{"formula": "orthorhombic MgSiN₂", "case": "pressure: 6 GPa", "xc": "r2SCAN", "E_onset (α = 10 μm⁻¹) [eV]": 6.186, "reflectance R at λ = 589 nm [%]": 11.59, "refractive index n (λ = 589 nm)": 2.032, "k (589 nm)": 0.000, "refractive index n (λ = 193 nm)": 2.946, "k (193 nm)": 0.380}
{"formula": "Cu₂CdSiSe₂Te₂", "sg": "#5", "xc": "SevenNet-0 (machine-learned potential)", "E_form [eV per atom]": -0.29}
{"formula": "magnesium gold chloride (MgAuCl₃)", "sg": "#148", "xc": "PBEsol", "average electron effective mass [m₀]": 0.45}
{"formula": "tungsten zirconium selenide (WZrSe₄)", "sg": "#35", "xc": "HSE06", "computed band gap [eV]": 0.00}